Computed values

HSE06 run on In7AsSb6 (I-4m2), Hg_In (site 2 of 4), 1 in 14 (remark: doubtful: it includes the strain energy of another functional's geometry) finished: ΔE_sub = 1.00 eV
PBEsol run on InSbTe2, As_Te (5-fold site) in a sheet, 1 in 16 finished: ΔE_sub = 0.45 eV
PBEsol run on SrLaRh5As2 (P4/mmm), Zr substituting for La, 1 in 4 finished: ΔE_sub = -1.15 eV
PBEsol run on NbVCo2Ge2 (Pm), Fe_Co (site 1 of 8), 1 in 16 (remark: doubtful) finished: ΔE_sub = 0.89 eV
PET-OMat-S (machine-learned potential) run on Y8GeAs4S3 (R-3m), Sn_As (site 2 of 2), 1 in 8 finished: ΔE_sub = 2.27 eV
r2SCAN+D4 run on Zn2SiO4 (zinc silicate) (I-42d), In_Zn, 1 in 12 finished: ΔE_sub = 1.86 eV
vdW-DF2 run on HfZrC (P3m1), N_C, 1 in 9 (remark: doubtful: it includes the strain energy of another functional's geometry) finished: ΔE_sub = -1.91 eV
r2SCAN run on MgLa2Zn3Ga4 (C222), Sn_Ga (site 2 of 3), 1 in 12 finished: ΔE_sub = 0.25 eV
PBEsol run on YB4 (yttrium tetraboride) (P4/mbm), Sc_Y, 1 in 8 finished: ΔE_sub = 0.76 eV
HSE06 run on Ta2Si (ditantalum silicide) (I4/mcm), Cd_Ta, 1 in 16 finished: ΔE_sub = 2.66 eV
MACE-MPA-0 (machine-learned potential) run on Ba3Ag2 (R-3), Ca_Ba (14-fold site), 1 in 18 finished: ΔE_sub = -0.12 eV
HSE06 run on BaNiGe (Pnma), Si_Ge, 1 in 8 finished: ΔE_sub = 0.08 eV
MACE-MPA-0 (machine-learned potential) run on Ti4Pt3 (R-3), Mn_Ti (site 2 of 3), 1 in 16 finished: ΔE_sub = 0.29 eV
r2SCAN+rVV10 run on Sn5Ge8C (Cm), Pb substituting for Sn (site 5 of 5), 1 in 15 finished: ΔE_sub = 0.61 eV
LDA run on zinc-blende ZnTe, Ta_Zn, 1 in 16 (remark: doubtful: it includes the strain energy of another functional's geometry) finished: ΔE_sub = 3.87 eV
PBEsol+D3(BJ) run on In3Al3P5Sb (Pm), Cd_In (next to 3 P and 1 Sb), 1 in 6 (remark: doubtful: it includes the strain energy of another functional's geometry) finished: ΔE_sub = 0.53 eV
HSE06 run on ZrNiCuSi2 (I-4m2), Nb substituting for Zr, 1 in 5 finished: ΔE_sub = 1.41 eV
PBEsol run on V5W2Cr (I4/mmm), Cu_Cr, 1 in 4 finished: ΔE_sub = 0.58 eV
SCAN+rVV10 run on MgRh3B (C2), Cd_Mg, 1 in 6 (remark: doubtful: it includes the strain energy of another functional's geometry) finished: ΔE_sub = 1.10 eV
rev-vdW-DF2 run on SnS2 (tin disulfide) (R-3m), Ti_Sn (site 1 of 2), 1 in 12 (remark: doubtful: it includes the strain energy of another functional's geometry) finished: ΔE_sub = -2.02 eV
SCAN+rVV10 run on Ni3Zn3Ga (R-3m), Hg_Ga, 1 in 4 (remark: doubtful: it includes the strain energy of another functional's geometry) finished: ΔE_sub = 1.16 eV
rSCAN run on Sn2Ge3Si7 (Pm), C substituting for Ge (site 2 of 3), 1 in 6 (remark: doubtful: it includes the strain energy of another functional's geometry) finished: ΔE_sub = 1.98 eV
PBEsol run on YCo2Ga2 (I4/mmm), Lu_Y, 1 in 5 finished: ΔE_sub = 0.23 eV
MACE-MPA-0 (machine-learned potential) run on Fe6BGe2 (P-62m), Si substituting for Ge, 1 in 6 finished: ΔE_sub = -0.80 eV